{"formula": "4H-carborundum", "case": "Pd in an interstitial position, growth conditions chosen to minimise the dopant's formation energy, Pd chemical potential -0.73 eV referenced to the element", "xc": "r2SCAN with HSE06 band edges", "remark": "a lower state may be missing; the defect may not keep this charge in a larger cell; an unsure finite-size correction; not checked against measurements", "E_f(q = +3, EF = E_VBM) [eV]": 7.14}